Simulation summary

Formula; Space group; experimental value; Theory; Heat of formation [eV atom⁻¹]
SrH2; Fm-3m; SrH2 (α, PbCl2 type, Pnma): formation enthalpy = -177 kJ/mol (298 K); SevenNet-l3i5 (machine-learned potential); -0.55